Sn₇Ga₃₁TcSb₁₆AsTe₈ in Cm; r²SCAN+rVV10; formation energy per atom -0.16 eV per atom
CuLiI₂ in I4̄2d; r²SCAN; formation energy per atom -0.78 eV per atom
W₂AuN₃ in P6̄m2; r²SCAN; formation energy per atom -0.34 eV per atom
Cu3Re2O9 in P-1; r²SCAN; formation energy per atom -1.31 eV per atom
Y3InAs3 in P4/nmm; r²SCAN; formation energy per atom -1.51 eV per atom
Bi₂Ba₃O₈ in R3̄m; r²SCAN; formation energy per atom -1.92 eV per atom
VO2F in Cc; r²SCAN+rVV10; formation energy per atom -2.62 eV per atom
In₄Mg₄SiTe₁₂ in C2; r²SCAN+rVV10; formation energy per atom -0.57 eV per atom
Bi₈Zr₁₂CsN₈ in R3̄m; r²SCAN; formation energy per atom -1.19 eV per atom
AlSi4C4N in Cmc21; r²SCAN; formation energy per atom -0.54 eV per atom
Mg₂CaAsP in P2₁/m; r²SCAN; formation energy per atom -1.14 eV per atom
PtZr4C2Cl3 in C2/m; r²SCAN; formation energy per atom -1.40 eV per atom
PoTe2 in Pnnm; r²SCAN+rVV10; formation energy per atom 0.02 eV per atom
TlSe-type InGaTe2 in I4/mcm; r²SCAN+rVV10; formation energy per atom -0.35 eV per atom
Nb₄La₁₁TlO₂₈ in P1; HSE06; formation energy per atom -3.24 eV per atom
CoIr3 in Pm-3m; r²SCAN; formation energy per atom 0.04 eV per atom